Calculated properties

Cs3Ca2PaTe6 (C2/m) by r2SCAN+rVV10 shifted to the HSE06 gap → refractive index at long wavelengths 2.34, electronic permittivity 5.49, refractive index at 589 nm 2.60, birefringence at long wavelengths 0.062, birefringence at 589 nm 0.131, onset of direct absorption at 1 per μm 2.47 eV
Sc5ZrIn2 (Pbam) by r²SCAN → mean Bader charge (Sc) 0.99 e, mean Bader charge (Zr) -0.47 e, mean Bader charge (In) -2.24 e